Computed values

HSE06 run on Sr2Zr7O16 [R-3] finished: optical dielectric constant = 4.19, index of refraction (n) = 2.05, birefringence Δn = 0.038, reflectivity below the band gap = 0.118, electronic polarizability = 39.2 Å³ per formula unit
r²SCAN run on GeO₂ [Pna2₁] finished: average phonon frequency of the Ge atoms = 300 1/cm, average phonon frequency of the O atoms = 492 1/cm
r²SCAN run on intermetallic ZrRhIn₅ [P4/mmm] finished: Drude plasma frequency in the a direction = 5.5 eV, plasma frequency ωp along c = 3.6 eV
r²SCAN run on BaZn3(BO3)2F2 [P-3], at 300 K finished: single-grain lattice thermal conductivity κl (a axis, 100 nm grain) = 2.0 W/m-K, lattice contribution to the thermal conductivity along b within one grain of size 100 nm = 2.0 W/m-K, single-grain lattice thermal conductivity κl (c axis, 100 nm grain) = 1.3 W/m-K